Computed values

Q: What does DFT-r2SCAN give for tetragonal Y<sub>3</sub>AsP<sub>2</sub> [I4/mmm, No. 139]?
A: The Drude plasma energy ħΩ_p is 1.64 eV, the Fermi velocity v<sub>F</sub> (rms) is 5.71 ×10⁵ m/s, the λ × ρ<sub>0</sub> is 107 ×10⁻¹⁶ Ω m², the minimum plasma energy ħω_p is 1.62 eV, the maximum Drude plasma frequency is 1.69 eV and the ρλ product along the best axis is 98.2 ×10⁻¹⁶ Ω m².

Q: What does DFT-r2SCAN give for Mn6NiPdN2 [P4/mmm]?
A: The Drude plasma energy ħΩ_p is 3.01 eV, the Fermi velocity v<sub>F</sub> (rms) is 3.09 ×10⁵ m/s, the λ × ρ<sub>0</sub> is 17.8 ×10⁻¹⁶ Ω m², the minimum plasma energy ħω_p is 2.33 eV, the maximum Drude plasma frequency is 3.29 eV and the ρλ product along the best axis is 15.3 ×10⁻¹⁶ Ω m².

Q: What does DFT-r2SCAN give for cubic AgMn<sub>4</sub>S<sub>8</sub> [F-43m, No. 216]?
A: The Drude plasma energy ħΩ_p is 2.05 eV, the Fermi velocity v<sub>F</sub> (rms) is 3.03 ×10⁵ m/s, the λ × ρ<sub>0</sub> is 37.0 ×10⁻¹⁶ Ω m² and the spin polarization P of the electric current is 100 %.

Task: estimate the DFT-r2SCAN result for tetragonal Y<sub>2</sub>RuAg [P4/mmm, No. 123].
Answer: Drude plasma energy ħΩ_p 5.20 eV, Fermi velocity v<sub>F</sub> (rms) 6.57 ×10⁵ m/s, λ × ρ<sub>0</sub> 12.1 ×10⁻¹⁶ Ω m², minimum plasma energy ħω_p 5.13 eV, maximum Drude plasma frequency 5.24 eV and ρλ product along the best axis 11.6 ×10⁻¹⁶ Ω m²

Task: estimate the DFT-r2SCAN result for orthorhombic MnNi<sub>5</sub>Rh<sub>2</sub> [Pbam, No. 55].
Answer: Drude plasma energy ħΩ_p 4.63 eV, Fermi velocity v<sub>F</sub> (rms) 3.07 ×10⁵ m/s, λ × ρ<sub>0</sub> 9.32 ×10⁻¹⁶ Ω m², minimum plasma energy ħω_p 4.30 eV, maximum Drude plasma frequency 4.93 eV and ρλ product along the best axis 7.62 ×10⁻¹⁶ Ω m²

Task: estimate the DFT-r2SCAN result for tetragonal ZrNi<sub>2</sub>Ga<sub>5</sub> [I4/mmm, No. 139].
Answer: Drude plasma energy ħΩ_p 4.37 eV, Fermi velocity v<sub>F</sub> (rms) 5.86 ×10⁵ m/s, λ × ρ<sub>0</sub> 15.8 ×10⁻¹⁶ Ω m², minimum plasma energy ħω_p 3.38 eV, maximum Drude plasma frequency 4.79 eV and ρλ product along the best axis 13.3 ×10⁻¹⁶ Ω m²

Task: estimate the DFT-r2SCAN result for orthorhombic Mg<sub>8</sub>Pt<sub>2</sub>Ag [Imm2, No. 44].
Answer: Drude plasma energy ħΩ_p 5.74 eV, Fermi velocity v<sub>F</sub> (rms) 8.36 ×10⁵ m/s, λ × ρ<sub>0</sub> 13.1 ×10⁻¹⁶ Ω m², minimum plasma energy ħω_p 5.18 eV, maximum Drude plasma frequency 6.24 eV and ρλ product along the best axis 11.4 ×10⁻¹⁶ Ω m²

Task: estimate the DFT-r2SCAN result for rhombohedral Ca<sub>2</sub>Pt<sub>6</sub>GaB [R-3m, No. 166].
Answer: Drude plasma energy ħΩ_p 4.15 eV, Fermi velocity v<sub>F</sub> (rms) 5.59 ×10⁵ m/s, λ × ρ<sub>0</sub> 16.4 ×10⁻¹⁶ Ω m², minimum plasma energy ħω_p 4.05 eV, maximum Drude plasma frequency 4.33 eV and ρλ product along the best axis 14.2 ×10⁻¹⁶ Ω m²